Computed values

| crystal | case | method | remark | mean F-C ICOHP (added F bonded to 1 C) [eV] | mean F-C bond order ICOBI (added F bonded to 1 C) |
|---|---|---|---|---|---|
| initially bare diamond(100), with symmetric dimers (2×1), after adsorbing 2.0 F per nm² | 1.01 nm² cell | r2SCAN+rVV10 | from a provisional projection; r2SCAN+rVV10's magnetism here may be an artefact | -12.41 | 0.89 |